Relaxed structures from a DFT study of interstitial C near the interface of SiO2 on the polar faces of 4H-SiC (model 3)

They can include metastable forms and reference structures, such as a clean host or a free molecule. Learned potentials proposed many of the starting structures, and made any amorphous part.

A periodic cell (C92H8O62Si119, charge +1, net moment 1 μB), relaxed in r2SCAN:
281
Lattice="11.0972 0 0 -0.4268 11.089 0 -0.2774 0.1456 26.3739" pbc="T T T"
C 4.126 4.501 0.597
C 3.276 7.488 0.579
C 0.041 0.057 0.736
C 8.033 0.793 0.659
C 5.031 1.53 0.687
C 1.962 2.188 0.74
C 10.131 3.016 0.716
C 7.136 3.768 0.666
C 1.157 5.225 0.733
C 6.314 6.713 0.748
C 5.51 9.649 0.664
C 9.3 5.97 0.785
C 0.335 8.176 0.779
C 8.511 8.99 0.811
C 2.417 10.414 0.829
Si 3.718 2.757 1.22
Si 9.773 1.267 1.257
Si 6.74 2.031 1.294
Si 0.728 3.502 1.32
Si 8.85 4.245 1.307
Si 5.852 4.985 1.291
Si 2.868 5.743 1.252
Si 8.031 7.208 1.327
Si 5.014 7.945 1.286
Si 4.191 10.888 1.266
Si -0.102 6.46 1.354
Si 2.031 8.66 1.359
Si 10.232 9.45 1.39
Si 7.174 10.189 1.356
Si 1.627 0.548 1.605
C 9.732 1.279 3.188
C 6.729 2.025 3.188
C 3.725 2.764 3.155
C 0.749 3.502 3.219
C 8.857 4.239 3.206
C 5.862 4.983 3.185
C 2.887 5.732 3.17
C -0.094 6.461 3.242
C 8.019 7.219 3.218
C 5.012 7.943 3.188
C 7.167 10.166 3.232
C 4.172 10.891 3.187
C 2.043 8.667 3.25
C 10.18 9.428 3.272
C 1.618 0.546 3.398
Si 6.303 0.302 3.833
Si 8.441 2.511 3.821
Si 5.439 3.259 3.805
Si 2.461 4.003 3.814
Si 10.567 4.738 3.846
Si 7.579 5.478 3.822
Si 4.587 6.217 3.818
Si 6.726 8.434 3.834
Si 3.746 9.171 3.846
Si 3.348 1.051 3.869
Si 0.314 1.796 3.889
Si 1.613 6.945 3.858
Si 9.728 7.697 3.863
Si 0.772 9.888 3.927
Si 8.882 10.656 3.856
C 6.304 0.299 5.732
C 8.439 2.514 5.728
C 5.446 3.259 5.713
C 2.465 4.001 5.727
C 10.573 4.74 5.748
C 7.58 5.477 5.727
C 4.591 6.217 5.723
C 6.726 8.428 5.735
C 3.745 9.174 5.748
C 3.335 1.048 5.762
C 0.324 1.789 5.776
C 1.615 6.95 5.758
C 9.723 7.694 5.76
C 0.768 9.901 5.803
C 8.874 10.65 5.754
Si 6.726 2.027 6.337
Si 8.864 4.245 6.345
Si 5.869 4.985 6.339
Si 1.618 0.553 6.383
Si 9.717 1.287 6.368
Si 3.746 2.776 6.359
Si 0.76 3.516 6.371
Si 2.892 5.721 6.365
Si -0.093 6.464 6.377
Si 8.012 7.2 6.358
Si 5.019 7.936 6.359
Si 2.046 8.669 6.395
Si 10.15 9.415 6.388
Si 7.159 10.152 6.351
Si 4.176 10.896 6.369
C 6.724 2.025 8.232
C 8.87 4.248 8.239
C 5.868 4.985 8.237
C 7.159 10.145 8.243
C 1.615 0.553 8.281
C 9.721 1.284 8.256
C 3.739 2.775 8.254
C 0.762 3.516 8.269
C 2.89 5.723 8.266
C -0.088 6.472 8.279
C 8.018 7.201 8.255
C 5.015 7.932 8.256
C 2.041 8.673 8.291
C 10.155 9.418 8.281
C 4.169 10.892 8.26
Si 8.008 0.784 8.842
Si 7.157 3.758 8.837
Si 11.002 0.052 8.895
Si 5.01 1.536 8.863
Si 2.039 2.282 8.899
Si 10.147 3.013 8.865
Si 4.162 4.494 8.89
Si 1.188 5.24 8.906
Si 9.304 5.972 8.879
Si 6.308 6.709 8.866
Si 3.311 7.438 8.915
Si 0.335 8.194 8.931
Si 8.451 8.926 8.888
Si 5.45 9.655 8.871
Si 2.464 10.4 8.903
C 8.003 0.776 10.726
C 7.157 3.757 10.724
C 4.998 1.534 10.764
C 2.034 2.286 10.808
C 10.14 3.007 10.765
C 4.158 4.494 10.802
C 1.183 5.243 10.813
C 9.318 5.974 10.788
C 6.317 6.709 10.755
C 3.301 7.432 10.832
C 8.466 8.928 10.792
C 5.448 9.647 10.763
C 2.462 10.402 10.804
C -0.52 11.143 10.807
C 0.34 8.205 10.861
Si 9.697 1.271 11.344
Si 6.721 2.021 11.277
Si 8.86 4.25 11.339
Si 1.616 0.555 11.42
Si 3.738 2.775 11.437
Si 0.743 3.523 11.403
Si 5.883 4.99 11.357
Si 8.028 7.198 11.384
Si 5.022 7.917 11.391
Si 7.159 10.139 11.365
Si 4.176 10.882 11.384
Si 2.877 5.707 11.483
Si -0.079 6.476 11.466
Si 2.054 8.693 11.49
Si 10.157 9.436 11.491
C 6.719 2.012 13.143
C 5.881 4.976 13.219
C 7.148 10.127 13.242
C 1.612 0.582 13.308
C 9.668 1.258 13.277
C 0.702 3.525 13.286
C 8.856 4.253 13.27
C 8.047 7.204 13.262
C 5.03 7.883 13.268
C 4.196 10.882 13.269
C 3.747 2.765 13.392
C -0.068 6.486 13.388
C 2.085 8.719 13.432
C 2.867 5.68 13.454
C 10.168 9.467 13.462
Si 8.402 2.53 13.574
Si 6.322 0.307 13.791
Si 0.274 1.796 13.826
Si 5.501 3.26 13.843
Si 6.739 8.382 13.824
Si 3.354 1.009 13.908
Si 10.537 4.767 13.937
Si 7.567 5.489 13.865
Si 4.626 6.155 13.92
Si 2.378 3.919 14.04
Si 9.718 7.704 13.993
Si 3.858 9.161 13.972
Si 8.788 10.64 13.984
Si 1.646 6.998 14.054
Si 0.815 9.99 14.065
O 6.45 0.5 15.398
O 0.067 1.871 15.432
O 6.719 8.27 15.449
O 3.421 0.842 15.529
C 6.215 3.346 15.517
O 4.82 5.991 15.532
H 9.642 7.651 15.472
O 10.273 4.836 15.558
O 4.243 9.161 15.598
O 8.484 10.719 15.613
O 2.051 3.611 15.665
O 1.732 7.191 15.691
O 1.021 10.237 15.706
C 7.168 3.78 16.145
Si 1.006 2.626 16.516
Si 5.574 8.765 16.495
Si 7.138 11.107 16.468
Si 2.41 0.152 16.596
H 7.868 4.131 16.868
Si 4.705 6.097 17.138
Si 10.554 4.873 17.152
O 1.692 1.423 17.321
Si 1.853 6.781 17.258
O 6.353 9.943 17.291
O 7.925 1.205 17.48
O 0.012 3.401 17.526
O 3.17 5.915 17.53
O 5.22 7.585 17.53
O 0.618 5.853 17.574
O 2.731 10.525 17.817
O 5.497 4.967 17.942
O 9.331 5.464 18.038
O 1.793 7.9 18.414
Si 7.589 1.665 18.98
O 7.012 3.176 19.026
Si 5.711 4.108 19.292
O 10.489 7.637 19.44
Si 2.574 10.524 19.437
Si 9.616 6.252 19.472
O 6.522 0.667 19.692
O 4.45 3.169 19.662
Si 0.885 8.231 19.734
O 8.986 1.624 19.795
O 1.137 9.843 19.845
O 3.819 9.601 19.928
O 8.153 6.639 20.008
O 3.057 0.933 20.062
O 10.414 5.152 20.37
O 6.001 5.16 20.48
O 5.857 7.834 20.499
Si 3.834 2.162 20.788
Si 6.768 6.542 20.831
Si 4.769 8.909 21.043
O 1.349 7.625 21.171
Si 6.273 0.575 21.309
Si 9.041 1.692 21.405
O 5.017 1.511 21.686
O 5.587 10.129 21.75
O 2.91 3.025 21.784
Si 10.346 4.483 21.843
O 9.383 3.191 21.858
O 10.128 0.664 22
O 7.596 1.214 21.99
O 2.763 5.683 22.092
O 3.808 8.104 22.051
Si 2.455 7.263 22.302
O 7.135 6.461 22.407
O 0.679 4.11 22.464
Si 2.281 4.237 22.641
O 9.655 5.58 22.785
O 8.748 9.636 23.251
Si 9.508 11.057 23.439
Si 8.276 6.021 23.454
O 2.009 7.593 23.862
O -0.118 11.02 24.104
O 2.702 4.188 24.22
O 8.697 7.289 24.346
Si 8.069 8.748 24.424
O 9.038 0.835 24.458
O 7.776 4.919 24.495
O 6.462 8.617 24.52
O 5.283 4.136 24.599
O 7.148 2.434 24.654
O 4.081 6.408 24.748
O 3.966 9.112 24.675
O 5.965 11.105 24.653
Si 3.171 7.734 25.041
Si 3.921 4.826 25.102
Si 7.598 0.994 25.177
Si 6.763 3.882 25.185
Si 5.391 9.675 25.179
Si 0.829 0.394 25.551
O 1.369 1.968 25.694
O 8.541 9.463 25.788
O 1.751 10.548 25.779
H 4.761 1.658 25.961
H 9.887 3.187 25.991
H 0.827 5.366 26.008
H 6.054 6.857 26.026
H 9.061 6.129 26.071
H 0.057 8.331 26.055

A periodic cell (C92H8O62Si119, charge +2), relaxed in r2SCAN:
281
Lattice="11.0972 0 0 -0.4268 11.089 0 -0.2774 0.1456 26.3739" pbc="T T T"
C 4.117 4.502 0.596
C 3.267 7.491 0.585
C 0.033 0.059 0.743
C 8.025 0.794 0.665
C 5.023 1.532 0.69
C 1.952 2.19 0.743
C 10.122 3.018 0.72
C 7.128 3.77 0.668
C 1.148 5.227 0.736
C 5.501 9.651 0.668
C 9.29 5.974 0.783
C 6.304 6.715 0.752
C 0.327 8.179 0.783
C 8.502 8.987 0.811
C 2.41 10.416 0.839
Si 3.709 2.759 1.219
Si 9.765 1.269 1.258
Si 6.731 2.033 1.294
Si 0.719 3.504 1.321
Si 8.841 4.248 1.305
Si 5.843 4.987 1.289
Si 2.86 5.745 1.251
Si 8.021 7.21 1.33
Si 5.005 7.947 1.287
Si 4.183 10.89 1.269
Si -0.111 6.463 1.353
Si 2.022 8.663 1.363
Si 10.222 9.452 1.391
Si 7.166 10.19 1.355
Si 1.618 0.551 1.611
C 9.722 1.283 3.194
C 6.72 2.028 3.192
C 3.716 2.767 3.159
C 0.739 3.505 3.223
C 8.847 4.243 3.209
C 5.852 4.986 3.188
C 2.877 5.735 3.173
C -0.104 6.465 3.245
C 8.009 7.221 3.224
C 5.003 7.947 3.193
C 7.158 10.169 3.235
C 4.162 10.894 3.193
C 2.033 8.671 3.256
C 10.169 9.431 3.277
C 1.607 0.55 3.406
Si 6.293 0.305 3.832
Si 8.432 2.515 3.821
Si 5.429 3.261 3.804
Si 2.451 4.006 3.813
Si 10.557 4.742 3.844
Si 7.569 5.48 3.821
Si 4.577 6.22 3.816
Si 6.716 8.438 3.833
Si 3.736 9.175 3.846
Si 3.338 1.055 3.87
Si 0.303 1.799 3.891
Si 1.604 6.949 3.857
Si 9.719 7.701 3.862
Si 0.761 9.892 3.928
Si 8.872 10.659 3.856
C 6.293 0.302 5.737
C 8.428 2.518 5.733
C 5.434 3.262 5.718
C 2.454 4.005 5.732
C 7.57 5.481 5.731
C 4.58 6.221 5.727
C 6.715 8.434 5.739
C 3.323 1.052 5.769
C 0.313 1.794 5.783
C 10.563 4.745 5.752
C 1.605 6.955 5.762
C 9.713 7.7 5.765
C 3.734 9.18 5.753
C 0.757 9.907 5.81
C 8.862 10.655 5.76
Si 6.715 2.029 6.335
Si 8.855 4.248 6.341
Si 5.859 4.988 6.333
Si 1.605 0.559 6.386
Si 9.705 1.292 6.37
Si 3.734 2.78 6.357
Si 0.748 3.52 6.371
Si 2.881 5.725 6.362
Si -0.102 6.47 6.373
Si 8.002 7.205 6.351
Si 5.007 7.942 6.355
Si 2.035 8.675 6.394
Si 10.14 9.422 6.389
Si 7.148 10.158 6.351
Si 4.165 10.9 6.369
C 6.711 2.027 8.237
C 8.861 4.253 8.243
C 5.857 4.989 8.241
C 1.6 0.56 8.294
C 9.707 1.29 8.265
C 3.727 2.779 8.26
C 0.75 3.52 8.278
C 2.877 5.728 8.27
C -0.097 6.479 8.28
C 8.008 7.208 8.256
C 5.002 7.938 8.259
C 2.029 8.681 8.296
C 10.143 9.428 8.291
C 7.147 10.152 8.252
C 4.155 10.898 8.266
Si 7.996 0.791 8.849
Si 7.147 3.757 8.826
Si 6.295 6.717 8.849
Si 10.986 0.064 8.908
Si 4.996 1.539 8.864
Si 2.028 2.288 8.903
Si 10.136 3.014 8.866
Si 4.147 4.497 8.878
Si 1.175 5.245 8.903
Si 9.296 5.979 8.865
Si 3.297 7.445 8.911
Si 0.325 8.202 8.929
Si 8.44 8.935 8.882
Si 5.436 9.663 8.87
Si 2.45 10.407 8.906
C 7.988 0.784 10.742
C 7.151 3.757 10.72
C 10.981 0.072 10.832
C 4.985 1.539 10.771
C 2.023 2.296 10.824
C 10.133 3.006 10.779
C 4.141 4.498 10.805
C 1.17 5.249 10.818
C 9.31 5.982 10.781
C 6.306 6.718 10.75
C 3.288 7.439 10.834
C 8.456 8.942 10.801
C 5.434 9.654 10.768
C 2.446 10.412 10.815
C 0.329 8.216 10.864
Si 6.706 2.023 11.289
Si 8.863 4.248 11.306
Si 5.867 4.988 11.293
Si 8.025 7.215 11.333
Si 1.6 0.564 11.433
Si 9.668 1.286 11.393
Si 3.728 2.776 11.436
Si 0.732 3.531 11.414
Si 5.005 7.928 11.382
Si 7.141 10.149 11.368
Si 4.159 10.888 11.392
Si 2.86 5.717 11.478
Si -0.083 6.489 11.461
Si 2.042 8.703 11.493
Si 10.152 9.449 11.496
C 6.705 2.011 13.147
C 5.876 4.98 13.2
C 7.137 10.127 13.246
C 1.597 0.598 13.324
C 9.627 1.286 13.332
C 0.686 3.535 13.301
C 8.857 4.263 13.252
C 8.044 7.216 13.272
C 5.018 7.886 13.262
C 4.18 10.883 13.286
C 3.74 2.78 13.425
C 2.859 5.684 13.45
C -0.067 6.502 13.389
C 2.075 8.728 13.441
Si 7.574 5.503 13.529
C 10.161 9.478 13.467
Si 6.306 0.299 13.806
Si 0.248 1.804 13.85
Si 8.345 2.555 13.79
Si 5.494 3.261 13.814
Si 6.713 8.395 13.823
Si 3.34 1.012 13.927
Si 10.535 4.794 13.94
Si 4.607 6.169 13.897
Si 9.739 7.721 14.003
Si 3.843 9.159 13.987
Si 8.778 10.644 13.998
Si 2.357 3.933 14.059
Si 1.649 7.011 14.064
Si 0.809 10.004 14.082
O 6.441 0.435 15.42
C 6.56 3.229 15.385
O 6.717 8.222 15.439
O 3.416 0.862 15.547
O 0.047 1.885 15.455
O 4.871 5.896 15.481
H 9.63 7.662 15.478
O 10.23 4.879 15.556
O 4.24 9.1 15.613
O 8.473 10.653 15.626
C 7.757 3.124 15.732
O 2.027 3.629 15.681
O 1.769 7.186 15.698
O 1.018 10.254 15.719
Si 0.983 2.643 16.538
H 8.509 3.25 16.484
Si 5.571 8.686 16.505
Si 7.129 11.018 16.489
Si 2.404 0.171 16.618
Si 4.736 5.988 17.09
Si 10.542 4.918 17.155
O 1.679 1.443 17.338
Si 1.9 6.76 17.266
O 6.341 9.859 17.309
O 7.938 1.1 17.504
O -0.048 3.42 17.513
O 3.203 5.851 17.496
O 5.266 7.464 17.506
O 0.653 5.842 17.556
O 5.539 4.762 17.738
O 2.751 10.544 17.816
O 9.335 5.537 18.029
O 1.869 7.865 18.431
Si 7.619 1.6 18.998
O 7.079 3.124 18.964
Si 5.772 4.053 19.188
O 10.536 7.668 19.404
Si 2.611 10.537 19.442
Si 9.64 6.303 19.472
O 4.514 3.144 19.631
O 6.529 0.642 19.717
Si 0.932 8.235 19.73
O 9.019 1.56 19.796
O 1.177 9.845 19.827
O 3.858 9.616 19.925
O 8.195 6.724 20.021
O 3.088 0.946 20.06
O 6.035 5.213 20.268
O 10.431 5.186 20.351
O 5.872 7.854 20.512
Si 3.872 2.175 20.779
Si 6.785 6.552 20.785
Si 4.785 8.923 21.062
O 1.36 7.634 21.175
Si 6.289 0.579 21.34
Si 9.071 1.681 21.407
O 5.038 1.529 21.699
O 2.944 3.061 21.747
O 9.411 3.195 21.802
Si 10.364 4.494 21.817
O 5.594 10.138 21.787
O 10.15 0.664 22.022
O 7.619 1.227 21.995
O 2.786 5.701 22.09
O 3.811 8.126 22.059
Si 2.464 7.275 22.31
O 0.7 4.123 22.431
O 7.102 6.347 22.36
Si 2.299 4.252 22.624
O 9.653 5.567 22.769
O 8.726 9.642 23.253
Si 8.26 5.989 23.425
Si 9.504 11.052 23.455
O 2.003 7.599 23.865
O -0.124 10.998 24.121
O 2.707 4.188 24.206
O 8.657 7.278 24.294
Si 8.049 8.74 24.415
O 9.036 0.837 24.471
O 7.789 4.901 24.495
O 6.442 8.614 24.521
O 5.284 4.15 24.599
O 7.131 2.429 24.658
O 3.95 9.121 24.683
O 5.962 11.103 24.657
O 4.071 6.415 24.754
Si 3.16 7.74 25.047
Si 3.916 4.831 25.099
Si 7.592 0.994 25.182
Si 6.759 3.881 25.186
Si 5.379 9.678 25.182
Si 0.824 0.392 25.558
O 1.36 1.969 25.699
O 8.537 9.435 25.786
O 1.747 10.55 25.789
H 4.753 1.659 25.965
H 9.879 3.188 25.995
H 0.817 5.367 26.01
H 6.045 6.861 26.03
H 9.047 6.135 26.068
H 0.05 8.336 26.059

A periodic cell (C92H8O62Si119, net moment 2 μB), relaxed in r2SCAN:
281
Lattice="11.0972 0 0 -0.4268 11.089 0 -0.2774 0.1456 26.3739" pbc="T T T"
C 4.12 4.503 0.595
C 3.27 7.491 0.578
C 0.035 0.059 0.738
C 8.027 0.795 0.662
C 5.026 1.532 0.688
C 1.955 2.191 0.741
C 10.126 3.019 0.717
C 7.131 3.77 0.668
C 1.151 5.227 0.733
C 6.308 6.715 0.748
C 5.505 9.651 0.665
C 9.294 5.973 0.782
C 0.33 8.179 0.78
C 8.506 8.99 0.81
C 2.413 10.416 0.832
Si 3.712 2.759 1.224
Si 9.768 1.27 1.262
Si 6.734 2.034 1.299
Si 0.722 3.504 1.324
Si 8.845 4.249 1.31
Si 5.846 4.988 1.294
Si 2.862 5.745 1.255
Si 8.025 7.21 1.331
Si 5.008 7.947 1.289
Si 4.186 10.891 1.271
Si -0.108 6.463 1.356
Si 2.026 8.663 1.363
Si 10.226 9.452 1.395
Si 7.169 10.191 1.358
Si 1.622 0.551 1.609
C 9.726 1.283 3.189
C 6.723 2.028 3.189
C 3.719 2.767 3.155
C 0.743 3.505 3.219
C 8.851 4.243 3.205
C 5.856 4.986 3.185
C 2.881 5.736 3.169
C -0.1 6.465 3.241
C 8.013 7.222 3.218
C 5.006 7.946 3.188
C 7.161 10.169 3.231
C 4.166 10.894 3.188
C 2.037 8.67 3.25
C 10.174 9.431 3.272
C 1.612 0.55 3.399
Si 6.297 0.306 3.838
Si 8.436 2.515 3.827
Si 5.433 3.262 3.81
Si 2.455 4.006 3.819
Si 7.573 5.481 3.828
Si 4.581 6.221 3.823
Si 6.72 8.438 3.838
Si 3.342 1.055 3.875
Si 0.308 1.799 3.896
Si 10.561 4.742 3.851
Si 1.608 6.949 3.862
Si 9.723 7.701 3.868
Si 3.741 9.174 3.85
Si 0.766 9.892 3.932
Si 8.877 10.659 3.861
C 6.298 0.303 5.732
C 8.433 2.518 5.728
C 5.439 3.263 5.713
C 2.459 4.005 5.727
C 10.568 4.744 5.747
C 7.575 5.481 5.726
C 4.585 6.221 5.722
C 6.72 8.433 5.734
C 3.739 9.179 5.748
C 3.328 1.053 5.763
C 0.318 1.793 5.777
C 1.61 6.954 5.757
C 9.717 7.699 5.76
C 0.762 9.906 5.803
C 8.867 10.655 5.754
Si 6.721 2.031 6.346
Si 5.864 4.988 6.346
Si 1.61 0.558 6.392
Si 9.71 1.292 6.377
Si 3.74 2.78 6.367
Si 0.753 3.519 6.379
Si 8.859 4.248 6.353
Si 2.886 5.725 6.371
Si -0.099 6.469 6.382
Si 8.005 7.204 6.362
Si 5.013 7.941 6.364
Si 2.04 8.674 6.4
Si 10.145 9.421 6.395
Si 7.153 10.158 6.358
Si 4.17 10.901 6.376
C 6.718 2.03 8.232
C 8.864 4.253 8.238
C 5.863 4.988 8.236
C 8.012 7.207 8.249
C 7.152 10.152 8.242
C 1.606 0.559 8.284
C 9.713 1.29 8.256
C 3.733 2.779 8.254
C 0.755 3.519 8.27
C 2.884 5.727 8.265
C -0.093 6.478 8.274
C 5.009 7.936 8.254
C 2.035 8.679 8.29
C 10.149 9.426 8.28
C 4.162 10.898 8.259
Si 7.153 3.76 8.85
Si 10.991 0.063 8.912
Si 8.002 0.793 8.858
Si 5.005 1.541 8.875
Si 2.034 2.288 8.908
Si 10.138 3.015 8.881
Si 4.157 4.497 8.896
Si 1.18 5.244 8.91
Si 9.298 5.978 8.883
Si 6.303 6.712 8.869
Si 3.304 7.443 8.918
Si 0.328 8.2 8.934
Si 8.445 8.933 8.891
Si 5.443 9.661 8.876
Si 2.457 10.406 8.909
C 7.995 0.785 10.731
C 7.156 3.76 10.724
C -0.111 0.071 10.817
C 4.996 1.539 10.765
C 2.03 2.293 10.811
C 10.132 3.01 10.769
C 4.154 4.498 10.8
C 1.174 5.247 10.809
C 9.312 5.981 10.773
C 6.311 6.712 10.751
C 3.294 7.437 10.828
C 8.46 8.937 10.783
C 5.441 9.652 10.76
C 2.453 10.409 10.806
C 0.334 8.213 10.855
Si 6.721 2.031 11.317
Si 1.602 0.563 11.427
Si 9.672 1.292 11.406
Si 3.738 2.779 11.447
Si 0.73 3.525 11.409
Si 8.858 4.255 11.367
Si 5.886 4.986 11.362
Si 8.028 7.205 11.376
Si 5.018 7.922 11.387
Si 7.155 10.15 11.365
Si 4.169 10.89 11.389
Si 2.869 5.708 11.479
Si -0.09 6.483 11.46
Si 2.046 8.699 11.491
Si 10.15 9.448 11.49
C 6.716 2.015 13.146
C 8.861 4.266 13.231
C 5.882 4.975 13.216
C 8.045 7.22 13.242
C 7.143 10.131 13.233
C 1.602 0.591 13.312
C 9.632 1.288 13.313
C 0.694 3.529 13.289
C 5.024 7.885 13.258
C 4.186 10.881 13.272
C 3.742 2.774 13.401
C 2.86 5.682 13.438
C -0.07 6.496 13.378
C 2.078 8.721 13.434
C 10.165 9.476 13.454
Si 6.319 0.319 13.786
Si 0.242 1.799 13.831
Si 6.738 8.387 13.807
Si 3.348 1.017 13.904
Si 8.342 2.579 13.882
Si 5.513 3.255 13.868
Si 10.512 4.775 13.914
Si 7.585 5.497 13.858
Si 4.625 6.149 13.891
Si 2.368 3.921 14.035
Si 1.641 6.997 14.046
Si 9.711 7.714 13.978
Si 3.853 9.158 13.972
Si 8.785 10.659 13.975
Si 0.807 9.998 14.061
O 6.418 0.387 15.409
O 0.074 1.874 15.444
O 6.707 8.249 15.431
O 3.418 0.853 15.528
C 6.353 3.264 15.523
O 10.294 4.861 15.548
O 4.795 5.963 15.5
H 9.635 7.659 15.457
C 7.656 3.069 15.608
O 4.223 9.115 15.606
O 8.479 10.66 15.61
O 2.049 3.627 15.669
O 1.747 7.166 15.69
O 1.018 10.244 15.708
Si 1.005 2.642 16.517
H 8.251 3.328 16.477
Si 5.562 8.712 16.486
Si 7.129 11.02 16.462
Si 2.406 0.167 16.59
Si 10.544 4.889 17.139
Si 4.711 6.035 17.099
O 1.696 1.438 17.328
Si 1.873 6.754 17.253
O 6.346 9.868 17.31
O 7.945 1.081 17.505
O 0.002 3.415 17.524
O 3.182 5.872 17.537
O 5.233 7.515 17.517
O 0.621 5.855 17.587
O 5.523 4.862 17.822
O 2.74 10.539 17.808
O 9.335 5.493 18.037
O 1.836 7.882 18.411
Si 7.606 1.61 18.969
O 7.05 3.127 18.97
Si 5.758 4.071 19.205
O 10.517 7.658 19.425
Si 2.598 10.531 19.423
Si 9.639 6.278 19.455
O 4.498 3.154 19.645
O 6.524 0.649 19.712
Si 0.918 8.232 19.715
O 8.998 1.583 19.797
O 1.167 9.842 19.836
O 3.843 9.608 19.923
O 8.192 6.693 20.019
O 3.082 0.935 20.063
O 6.045 5.169 20.357
O 10.428 5.18 20.369
O 5.869 7.835 20.507
Si 3.865 2.168 20.774
Si 6.787 6.537 20.791
Si 4.783 8.913 21.042
O 1.363 7.629 21.164
Si 6.283 0.574 21.325
Si 9.051 1.687 21.401
O 5.029 1.517 21.7
O 2.936 3.043 21.76
O 9.397 3.193 21.828
Si 10.358 4.487 21.827
O 5.593 10.128 21.769
O 10.139 0.67 22.014
O 7.608 1.216 22.001
O 2.778 5.691 22.09
O 3.817 8.114 22.052
Si 2.464 7.27 22.296
O 0.694 4.111 22.444
O 7.121 6.391 22.374
Si 2.295 4.242 22.625
O 9.661 5.56 22.794
O 8.735 9.643 23.251
Si 8.267 6.001 23.435
Si 9.503 11.059 23.447
O 2.01 7.597 23.857
O -0.124 11.01 24.114
O 2.706 4.187 24.208
O 8.675 7.285 24.309
Si 8.057 8.745 24.417
O 9.036 0.838 24.469
O 7.775 4.916 24.499
O 6.451 8.617 24.518
O 5.281 4.14 24.6
O 7.141 2.434 24.656
O 4.075 6.41 24.748
O 3.959 9.116 24.677
O 5.963 11.106 24.656
Si 3.165 7.737 25.042
Si 3.917 4.827 25.101
Si 7.593 0.997 25.184
Si 6.759 3.883 25.189
Si 5.385 9.678 25.183
Si 0.823 0.394 25.557
O 1.362 1.97 25.694
O 8.538 9.447 25.784
O 1.748 10.552 25.781
H 4.755 1.66 25.963
H 9.882 3.189 25.992
H 0.82 5.368 26.008
H 6.049 6.859 26.027
H 9.053 6.134 26.068
H 0.052 8.336 26.056
